Calculated properties

At the r²SCAN level, Lu2Ba3O5Te in P4/mmm shows a D_calc of 7.18 g cm⁻³, a formation energy with respect to competing phases of -5 meV per atom and a cohesive energy (E_coh) of 6.03 eV/atom.

According to r²SCAN, ZrCuGe in Pnma has a r2SCAN resistivity of a square wire of width 8 nm at 300 K, including any spin-orbit correction of 37.0 uOhm cm, an electron Drude lifetime τD at T = 300 K from r2SCAN, with spin–orbit correction if any of 14.4 fs, a r2SCAN Ziman electron-phonon resistivity at 77 K, SOC-corrected where applicable of 5.07 uOhm cm, an ωp (r2SCAN + SOC correction, if any) of 3.14 eV, a temperature coefficient of the phonon-limited resistivity at 300 K (r2SCAN, with any spin-orbit correction) of 0.364 % per K and a ratio of the resistivity along the least conductive direction to that along the most conductive of 2.03.

At the r²SCAN+D4 level, Ge2Te3 in P-31m shows a shear modulus of 12 GPa and a Young's modulus E of 33 GPa.

At the r²SCAN level, CaAsP2 in P-1 (temperature: 300) (remark: without scattering by electrons) shows a phonon thermal conductivity κph in the direction where it is highest, from the Boltzmann equation with r2SCAN at 300 K of 5.17 W/m-K, a directionally averaged lattice thermal conductivity κl at 300 K for a monoisotopic composition (Peierls–Boltzmann equation, r2SCAN) of 4.03 W/m-K, a lattice thermal conductivity along the a axis at 300 K from the Boltzmann transport equation with r2SCAN of 4.22 W/m-K, a κL along b at 300 K (r2SCAN, phonon BTE) of 2.92 W/m-K and a r2SCAN BTE lattice thermal conductivity along c at 300 K of 5.10 W/m-K.